formula  space group  system  functional  remark  result
anatase TiO2 with 1 Sr for Ti and 2 Ta for Ti in 16 formula units  -  lowest arrangement found, stress-free, space group C2, the ideal anatase cell's axes a ≤ b, single domain at 0 K and fixed strain  r²SCAN+rVV10 with PBEsol's Born charges and ε∞  this method missed its lab check  average static dielectric constant 40.8; static dielectric constant along a 48.3; b-axis static k value 48.3; static dielectric constant along c 25.8
lone C ad-atom on Ta(110)  -  -  transition-state theory on PBEsol with r²SCAN+rVV10's prefactor  the same calculation in r2SCAN+rVV10 missed its lab check on barriers; the saddle lies beneath the surface  hop frequency per pathway in the easiest direction at 25 °C 1.2e-15 s⁻¹; hop frequency per pathway in the easiest direction at 100 °C 5e-10 s⁻¹; hop frequency per pathway in the easiest direction at 250 °C 0.0013 s⁻¹; hop frequency per pathway in the easiest direction at 400 °C 4.7 s⁻¹
amorphous-phase In$_2$O$_3$  -  O atom (bonded to 4 In at 2.11 to 2.23 Å), defect-free, melt-quenched sample 1  HSE06 on r²SCAN geometries  such values missed their lab check; a learned potential made the glass; the sign means little, as η is near 1  nuclear quadrupole coupling constant C_Q of ¹⁷O -2.20 MHz
gaseous TaCl4  -  name: tantalum tetrachloride  CCSD(T)//ωB97X-D3(BJ)  not checked against measurements; a ground state's spin is unsure  adiabatic electron affinity 1.82 eV; vertical photodetachment energy of the anion 2.25 eV
ZnTe (zinc telluride)  -  C$_\text{Te}$ center, each chemical potential set to the energy per atom of the pure element  r²SCAN+rVV10 with HSE06 band edges  not checked against measurements  defect formation enthalpy with the Fermi energy at midgap 3.98 eV; defect charge state q (E$_F$ at midgap) -2 e
bare W(110)  -  reaction HfCp(NMe2)3 → C11H22HfN3* + H* (by C-H scission; HfCp(NMe2)3 = (cyclopentadienyl)tris(dimethylamido)hafnium) at a full inhibitor layer of butanoic acid (bound by nPrCOOH → C4H7O* + O* + ½ H2; 4.0 per nm²), less one molecule per cell,, 1.48 nm² cell  r²SCAN+rVV10  -  Bader partial charge on the reacting W atom in the transition-state structure 0.53 e; Bader partial charge on the reacting C atom in the transition-state structure -0.45 e; Bader partial charge on the reacting H atom in the transition-state structure -0.07 e
Ru(0001) with adsorbed GeH$_4$ and no other surface species or termination layer  -  coverage 0.99 per nm², reacted: split into GeH (on Ru) and 3 × H (on Ru), 3 Ge-H bonds opened  RPBE  -  shortest Ge_ads–Ru_surf bond distance 2.46 Å
the aqueous cleavage of the Si-Ge bond of SiH(GeH3)(OH)-GeH3 (a cluster model of SiGe) by HF  -  3 further explicit waters, etchant at 1 mol/L, an alternative to the lowest path found, associative path  PBE0-D3(BJ)/SMD//B3LYP-D4  this method missed its lab check; a structure keeps a stray imaginary mode; ωB97M-V's barriers for Ge and SiGe are far above those from measured etch rates  largest free energy barrier at 25 °C measured from the reactants or any preceding minimum 81.1 kJ/mol
reactant complex of the gas-phase abstraction Rh(Me-amd)(CO)2 + H → Rh(CH3NC(CH2)NCH3)(CO)2 + H2  -  doublet; Me-amd: N,N'-dimethylacetamidinate  ωB97X-D3(BJ)  -  C–H separation for the bond that undergoes scission in the reaction 1.10 Å; MBO(C–H) for the bond broken during the reaction 0.94; internuclear distance R(H–H) of the bond created by the reaction 3.94 Å; bond order (Mayer) of the H-H bond created by the reaction 0.00
vitreous SiO$_2$  -  one Kr atom, at the minimum-energy site of one simulation cell, centre 3.57 Å from the closest atom of the guest-free glass, closest contact Kr···O = 3.58 Å  PBE0-D3(BJ) on r²SCAN+rVV10 geometries  not checked against measurements; a learned potential made the glass  dissolution energy (referenced to the free gas, negative if favorable) -0.32 eV
Al(111) slab, initially bare, with F surface coverage of 4.8 atoms per square nanometre  -  removal of one surface atom as AlF3(g), cell area 0.83 nm²  RPBE//r²SCAN+rVV10  not checked against measurements; a rebuilt layer, which a real surface needn't reach; an upper bound  removal energy at the easiest site found, with any ligands taken from the surface 1.14 eV
SiBr$_2$Cl/Mo$_3$Si(110) (Si-terminated)  -  -  rev-vdW-DF2  -  smallest bond length between Si of the adsorbate and Mo of the surface 2.45 Å; nearest-neighbor distance from adsorbate Si to surface Si 2.89 Å; smallest bond length between Br of the adsorbate and Mo of the surface 2.88 Å; adsorbate Cl–Si bond length 2.08 Å; adsorbate Si–Br bond length 2.44 Å
initially bare monoclinic HfO2(-111), then modified (added HCl: 3.1 per nm²)  -  recoil ejection of Cl from the surface, kick along the outward normal to the Cl atom, which has 1 Cl-Hf bond to the surface and is outermost, 1.31 nm² cell at 0 K  PBEsol on r²SCAN geometries  not checked against measurements  energy to remove a neutral Cl atom to infinity without relaxation 5.70 eV
H-terminated Si(001)-(2×1) with one Ga atom in the nearest equivalent surface site not bonded to the reaction site  -  reaction H* + H* → H2(g) (recombinative desorption) at neighbouring atoms of two dimers in one row (Si-H and Si-H), H-free Ga, 2.36 nm² cell  r²SCAN+rVV10  this method missed its lab check on barriers  activation energy 2.31 eV; energy barrier of the reverse surface reaction, from adsorbed products 0.06 eV; overall barrier height, largest energy difference between any state and a later, higher one, counting desorption 2.31 eV
amorphous Ga-Zn-O with Ga:Zn = 1:2  -  O atom (bonded to 1 Ga and 3 Zn; 3.14 Å from the defect) at an O vacancy (charge 0; the missing O was bonded to 2 Ga and 2 Zn; nearest metals Ga at 1.6 Å, Ga at 1.7 Å, Zn at 2.6 Å, Zn at 2.8 Å and Zn at 3.3 Å)  HSE06 on r²SCAN geometries  such values missed their lab check; a learned potential made the glass; includes a lasting rearrangement of the glass  nuclear quadrupole coupling constant C_Q of ¹⁷O 3.22 MHz
gaseous TeMe2  -  name: dimethyltellurium  r²SCAN-D4//ωB97X-D3(BJ)  not checked against measurements; the ion is at best metastable  adiabatic electron affinity -0.27 eV; vertical photodetachment energy of the anion 0.46 eV
gas-phase reaction SnCl2(OMe2) → SnCl2 + Me2O  -  -  ωB97M(2)//PBE0-D3(BJ)  not checked against measurements  bond dissociation enthalpy at 298 K 72.6 kJ/mol
the reaction SiF3CH3* → SiF2CH3* + F* on Si-terminated NiSi2(111)  -  -  optB88-vdW//rev-vdW-DF2  not checked against measurements  surface reaction energy ΔE, each adsorbate in its own cell -0.41 eV
reaction TiCpCl2* + AlH3Cl* → TiHCpCl2* + AlH2Cl* on Al-terminated γ-TiAl(110)  -  -  rev-vdW-DF2  the barrier may be far too high, as the path may not begin at the reactant's lowest pose; further bonds break past the saddle  Al-H bond length in the transition state (breaking bond) 2.06 Å; Ti–H distance in the transition state, forming bond 2.49 Å; magnitude of the imaginary vibrational wavenumber at the saddle point, slab kept rigid 380 cm-1; q$_{Bader}$(ads) at the TS -2.49 e; zero-point energy contribution to the forward activation barrier -0.05 eV
monoclinic diarsenic triselenide  -  P$_\text{Se}$ center, site 4e (2 × As, mean bond length 2.41 Å)  r²SCAN+rVV10  -  unpaired-electron count n$_{unp}$ at a net charge of +1 0.0; unpaired-electron count n$_{unp}$ at a net charge of 0 1; unpaired-electron count n$_{unp}$ at a net charge of -1 0.0; m$_{loc}$(P), q = 0, PAW-sphere projection 0.26 μB
SiHCH$_3$ on the Ru/Si-terminated CsCl-type RuSi(110) surface  -  -  RPBE//rev-vdW-DF2  the same calculation in rev-vdW-DF2 missed its lab check  E$_{form}$ (ref. CH$_4$(g), SiH$_4$(g), H$_2$(g)) -0.04 eV
antiparallel bilayer PtS$_2$ with AbC AcB stacking  -  under a normal load of 2 GPa, stacking sequence read from the bottom, uppercase = anion  optB86b-vdW  not checked against measurements; sensitive to the choice of valence shells  interlayer distance between facing atomic planes 2.587 Å
Mg on Zr's site in a stack of monoclinic ZrO2(010) between TiN(001) electrodes with 5.5 more O per nm²  -  3.2 Å from the electrode's outer plane at interface 1, in the monoclinic ZrO2, at a site bonded to 7 O, 9.2×10¹³ per cm²  DFT (PBEsol)  one site in one model; only its sign was checked against measurements  ΔSBH for electrons (positive = increase in effective work function) 0.18 eV
4H-carborundum  -  Co$_\text{Si}$ center, h configuration on the Si sublattice, M(q = 0) = 3 μ_B, M(q = -1) = 4 μ_B, with the q = 0 state metastable  HISS  the spin is unsure; such values missed their lab check  classical (Franck-Condon) emission energy for radiative electron capture at charge 0 2.37 eV; E$_{abs}$ for electron photoemission to the conduction band from q = -1 (vertical) 3.00 eV; classical (Franck-Condon) emission energy for radiative hole capture at charge -1 0.68 eV; vertical absorption energy for exciting a valence band electron to the defect at charge 0 1.31 eV
amorphous In-Zn-O with In:Zn = 2:1  -  O atom (bonded to 3 In and 1 Zn; 3.89 Å from the defect) at interstitial H (charge -1; as H on metal; nearest metals Zn at 1.7 Å, In at 2.0 Å, Zn at 2.7 Å, In at 2.8 Å and In at 3.2 Å)  r2SCAN meta-GGA  such values missed their lab check; a learned potential made the glass; usually not the lowest form at this charge  nuclear quadrupole coupling constant C_Q of ¹⁷O 3.18 MHz; electric field gradient asymmetry parameter 0.36
low-density a-InGaZnO$_4$ model with ρ = 4.75 g·cm⁻³  -  Ga atom (bonded to 4 O; 3.75 Å from the defect) at an O vacancy holding one H (charge +1; as H on metal; the missing O was bonded to 2 In and 1 Ga; nearest metals Ga at 1.8 Å, In at 2.3 Å, In at 2.4 Å, Ga at 3.3 Å and Zn at 3.4 Å)  HSE06 on r²SCAN geometries  such values missed their lab check; a learned potential made the glass  ⁷¹Ga quadrupole coupling C_Q (eQV_zz/h) 25.8 MHz
CH$_2$OH* → HCHO* + H* on the Si-terminated tetragonal WSi$_2$(112) surface  -  -  harmonic transition-state theory on optB88-vdW//rev-vdW-DF2  the same calculation in rev-vdW-DF2 missed its lab check on barriers  log₁₀ of the forward rate constant k$_f$ (s⁻¹) at 200 °C 5.2; log₁₀ of the forward rate constant k$_f$ (s⁻¹) at 300 °C 6.4; log₁₀ of the forward rate constant k$_f$ (s⁻¹) at 400 °C 7.2; log₁₀(k_−1/s⁻¹), reverse step, per site with θ = 1 for each reacting adsorbate, T = 300 °C 0.0
cubic CoSi (cobalt monosilicide)  P2$_1$3, cubic  free-standing (100) slab, 2.41 nm thick,, 44-atomic-layer slab, Co/Si termination on both sides, each cut 0.87 Å above the adjacent Co/Si layer  r2SCAN meta-GGA  magnetic here, unlike the bulk, perhaps spuriously; functionals differ widely on its moments  largest atomic moment, m$_{max}$ 0.84 μB; lowest site magnetic moment (largest moment taken as positive) -0.17 μB; net magnetic moment per 44-atom cell (sum of atomic moments) 3.22 μB
beta-gallium sesquioxide  -  C$_\text{i}$ center, charge state +2, C1 symmetry  RPBE at r²SCAN's lattice  -  interatomic distance d_C–O from the defect C, averaged over 2 adjacent O atoms 1.295 Å
adsorbed NH$_3$ on clean RuO$_2$(110)  -  molecular adsorbate, areal density 0.85 nm⁻²  vdW-DF2  the same calculation in r2SCAN+rVV10 missed its lab check  electronic adsorption energy ΔE$_{ads}$, exothermic negative -1.62 eV
amorphous In-Zn oxide (In:Zn = 1:3)  -  Zn atom (bonded to 5 O; 3.42 Å from the defect) at an O vacancy holding two H (charge 0; as two H on metals; the missing O was bonded to 1 In and 3 Zn; nearest metals Zn at 1.9 Å, Zn at 2.1 Å, Zn at 2.2 Å, In at 2.3 Å and Zn at 3.0 Å)  r2SCAN meta-GGA  such values missed their lab check; a learned potential made the glass  ⁶⁷Zn NMR quadrupolar coupling parameter C_Q 20.3 MHz; electric field gradient asymmetry parameter 0.70
polar orthorhombic (Pca21) ZrO2 with Ge on 6.25% of the cation sites  -  clamped to the polar phase's (001) plane at -2% biaxial strain, in its own lowest orientation, one quasi-random Zr30Ge2O64 cell  DFT (PBEsol)  not checked against measurements  total energy difference with respect to the Pca2_1 ferroelectric film -10.3 meV per formula unit